Simulation summary

YTeBr in Pmmn, sheet, 1 layer by rVV10 => formation energy -1.67 eV/atom
CdZn2STe2 in Imm2 by DFT (PBEsol) => formation energy -0.47 eV/atom
InGaS2Se in Cmc2_1, orthorhombic by DFT-LDA (remark: doubtful: it includes the strain energy of another functional's geometry) => formation energy -0.66 eV/atom
IrP2 in P21/c by TPSS (remark: doubtful: it includes the strain energy of another functional's geometry) => formation energy -0.66 eV/atom
Cu8Au in Immm, orthorhombic by PET-OMAD-S (machine-learned potential) => formation energy 0.01 eV/atom
SrMg2Ag4 in I4/mmm, tetragonal by r2SCAN+SOC (remark: doubtful: it includes the strain energy of another functional's geometry) => formation energy -0.23 eV/atom
6H-Ba4Ta2O9 in P6_3/m, hexagonal by r2SCAN+rVV10 => formation energy -3.28 eV/atom
YbZnSn in P63mc by PET-OMat-S (machine-learned potential) (remark: doubtful: it relaxed to a cell whose proportions differ from the given one's by over 8%) => formation energy -0.48 eV/atom
Hf3TiIn in Cmcm, orthorhombic by DFT-LDA (remark: doubtful: it includes the strain energy of another functional's geometry) => formation energy -0.09 eV/atom
MgLaZnIn in F-43m, cubic by r2SCAN+SOC (remark: doubtful: it includes the strain energy of another functional's geometry) => formation energy -0.40 eV/atom
Ni3AsS in Pmc2_1, orthorhombic by MS-PBEl (remark: doubtful: it includes the strain energy of another functional's geometry) => formation energy -0.25 eV/atom
Mg5La4Y in P4/mmm, tetragonal by PET-OMat-S (machine-learned potential) => formation energy -0.11 eV/atom
CoAu2AgIn in P3m1, trigonal by r2SCAN+rVV10 (remark: doubtful: it includes the strain energy of another functional's geometry) => formation energy 0.10 eV/atom
Pt5NiGeSi2 in Amm2, orthorhombic by DFT (PBEsol) => formation energy -0.53 eV/atom
Mg3PdAl3Ge2 in P-62m, hexagonal by MACE-MPA-0 (machine-learned potential) => formation energy -0.36 eV/atom
ordered MgS0.5Te0.5 in I-42d, tetragonal by DFT (r2SCAN) (remark: doubtful: it includes the strain energy of another functional's geometry) => formation energy -1.33 eV/atom